First-principles data

The (11-20) surface of GaAlAs2 in P3m1 (10.1 Å film) was studied in DFT (PBE), where its mean NN distance equals 2.465 angstrom, its distance between the top and bottom atomic planes of the slab equals 8.544 angstrom and its minimum atomic pair distance r_min equals 2.422 angstrom.

CdLi in #227 was studied in DFT (PBEsol), where its DOS near EF (about ±0.4 eV) equals 0.324 states/eV per atom.

Within DFT-LDA, an ordered Ta0.5Nb0.5As0.5P0.5(010) slab in #44 (3.4 Å thin film) (remark: doubtful: it includes the strain energy of another functional's geometry) is found to have an E_surf of 2.22 J/m2.

an ordered CdS0.75Se0.25(010) slab in #8 (8.5 Å thin film) was studied in DFT (PBE), where its calculated minimum vertical band gap equals 1.744 eV.

Within DFT (PBE), Ga3SbAs2 in #156 is found to have an E_f of -0.26 eV/atom.

Within r2SCAN meta-GGA, a BiZn(001) slab in #61 (8.2 Å thin film) is found to have an E_vac − E_CBM of 3.98 eV.

Within MACE-MPA-0 (machine-learned potential), a neutral Sn-on-Si antisite in SnSiO4 in Cmmm (under +1.5% of biaxial strain in the (010) plane ({110} on the underlying tetragonal axes), 24-atom cell, from the pure elements) is found to have an energy of formation of 2.71 eV.

Within DFT (PBEsol), an As(S) center in chalcopyrite silver thioaluminate in #122 (1/16 substitution) is found to have a unit-cell parameter a of 5.639 angstrom, a lattice parameter c of 10.51 angstrom, a mean dopant–neighbour distance over the 4 closest atoms of 2.466 angstrom and a per-atom volume change ΔV/V0 of 0.981 %.